HSE06 + SOC predicts that electrons in the conduction band of ordered Mg0.2Zn0.8Te (P3m1) has a maximum power factor divided by relaxation time at room temperature of 5.5 ×10¹⁰ W/(m K² s), a maximum power factor divided by relaxation time at 600 K of 24 ×10¹⁰ W/(m K² s) and a maximum power factor divided by relaxation time at 900 K of 56 ×10¹⁰ W/(m K² s). r2SCAN+rVV10 shifted to the HSE06 gap gives ordered ZrI1.5Br1.5 (P-62m) a direct absorption coefficient at 589 nm of 20 per μm.